{"formula": "breaking of the Y-O bond in a cluster model of Y2O3, Y(OH)2(H2O)-OY(OH)2(H2O), by HF with H3O⁺ participation in the aqueous phase", "case": "3 additional explicit water molecules, 1 M preassociated etchant, incoming ligand binds to the metal first", "xc": "PBE0-D3(BJ)/SMD//B3LYP-D4", "remark": "this method missed its lab check; the change with temperature is unreliable; rough, as its top isn't a saddle; the metal has fewer neighbors than in many solids, so may react far more easily than its film; the metal may hold too few waters; ωB97M-V's barriers on metals are below measured ones; forms with a further bridge, which can be much lower, were left out", "lg(k/s⁻¹) per bond from Eyring theory at 80 °C and c(preassociated etchant) = 1 mol/L": 8.0}
{"formula": "pair of neutral Ru and Re atoms in vacuum", "case": "lowest-lying state found, measured from the free-atom dissociation limit", "xc": "scalar-relativistic PBE0", "remark": "not checked against measurements", "V(r = 0.35 Å) [eV]": 10934.0, "V(r = 0.4 Å) [eV]": 7484.4, "V(r = 0.45 Å) [eV]": 5197.0, "V(r = 0.5 Å) [eV]": 3663.0, "V(r = 0.6 Å) [eV]": 1962.3, "V(r = 0.7 Å) [eV]": 1120.7}
{"formula": "SiBrI adsorbed on Si-terminated tetragonal WSi2(112)", "xc": "rev-vdW-DF2", "shortest Si-Si bond length at the adsorbate/surface interface [Å]": 2.27, "d(Si_ads–W_surf), shortest [Å]": 2.55, "intra-adsorbate Br–Si bond length [Å]": 2.27, "intra-adsorbate Si–I bond length [Å]": 2.51}
{"formula": "clean GaN(11-20)", "case": "reaction GaH(g) → GaH* (adsorption of a growth species), 1.14 nm² cell", "xc": "r²SCAN+rVV10", "remark": "its k-points omit Γ, so the gap may be too wide", "highest occupied level of the slab (before adsorption, relative to vacuum) [eV]": -6.21, "lowest unoccupied level of the slab (before adsorption, relative to vacuum) [eV]": -3.12, "highest occupied level of the slab (with the molecule adsorbed, relative to vacuum) [eV]": -5.67, "lowest unoccupied level of the slab (with the molecule adsorbed, relative to vacuum) [eV]": -3.31}
{"formula": "gaseous V(SiH3)Cl3", "xc": "PBE0-D3(BJ)", "V-Si bond length (central atom to ligand) [Å]": 2.475, "closest V-Cl separation between the central atom and its ligands [Å]": 2.119, "longest vanadium-chlorine distance from centre to ligand [Å]": 2.138, "q_IAO of the central V [e]": 1.03, "Q_Bader of the central V [e]": 1.49}
{"formula": "NiAl", "sg": "Pm-3m, #221", "case": "stretched along [111] with all other stress components relaxed to a constant 8 GPa hydrostatic pressure, stress and strain in excess of their hydrostatic values", "xc": "DFT-PBEsol", "true stress σ at a tensile strain of 1% [GPa]": 3.32, "true stress σ at a tensile strain of 2.5% [GPa]": 7.76, "true stress σ at a tensile strain of 5% [GPa]": 14.0, "true stress σ at a tensile strain of 7.5% [GPa]": 18.8, "true stress σ at a tensile strain of 10% [GPa]": 22.4, "true stress σ at a tensile strain of 12.5% [GPa]": 24.8}
{"formula": "parallel bilayer of PtSe2 on GaSe with its upper layer shifted 5/12 of the cell's long diagonal from AbbA AbC stacking", "case": "sites lettered from the bottom, anions in capitals, strained to a common lattice, AbbA BcA is at 1/3", "xc": "r²SCAN+rVV10", "remark": "not checked against measurements", "stacking energy ΔE referenced to AbbA BcA [meV per unit cell]": 9.41, "interlayer distance between facing atomic planes [Å]": 3.245, "dipole potential step (upper vacuum relative to lower vacuum) [mV]": -182.5}
{"formula": "the gas-phase dissociative ionization e⁻ + InMe3 → InMe2 + CH3⁺ + 2 e⁻", "xc": "ωB97M-V//ωB97X-D3(BJ)", "remark": "not checked against measurements", "0 K thermochemical threshold energy [eV]": 12.47}